First-principles data

compound & method & remark & segregation energy from its most stable site in bulk Ru (negative if bound) [eV] \\
\hline
Zr diffusion along the Σ7 (21-30)[0001] symmetric tilt grain boundary in hcp Ru & GGA-PBEsol & the same calculation in r2SCAN missed its lab check & -2.24 \\